First-principles data

crystal & space group & method & v$_L$ (polycrystal) [km s⁻¹] & polycrystalline shear wave velocity [km s⁻¹] & elastic Debye temperature θ$_D$ [K] \\
\hline
HfMnIrSn & F-43m & MACE-MPA-0 (machine-learned potential) & 3.812 & 1.623 & 213.3 \\